Q: What does harmonic transition-state theory on rev-vdW-DF2 give for CH3C(C)C(CH)(CH3)O* + O* -> CH3C(C)C(C)(CH3)O* + OH* on Ru (0001) (remark: this method missed its lab check on barriers)?
A: The log₁₀(k_1/s⁻¹), forward step, per site with θ = 1 for each adsorbed reactant, T = 200 °C is -1.2, the log₁₀(k_1/s⁻¹), forward step, per site with θ = 1 for each adsorbed reactant, T = 300 °C is 1.4, the log₁₀(k_1/s⁻¹), forward step, per site with θ = 1 for each adsorbed reactant, T = 400 °C is 3.2 and the base-10 logarithm of the per-site reverse rate constant in s⁻¹ at 300 °C and unit coverages is 3.9.

Task: estimate the harmonic transition-state theory on rev-vdW-DF2 result for on Mo(321), the step SiHOC(CH3)(CHC(CH3)(O))(a) → acac(a) + SiH(a) (acac: acetylacetonate) (remark: this method missed its lab check on barriers; no saddle, as the path falls straight to the products).
Answer: log10 of the forward rate coefficient in s⁻¹ at 200 °C 12.7, log10 of the forward rate coefficient in s⁻¹ at 300 °C 12.7, log10 of the forward rate coefficient in s⁻¹ at 400 °C 12.7 and base-10 logarithm of the per-site reverse rate constant in s⁻¹ at 300 °C and unit coverages 6.9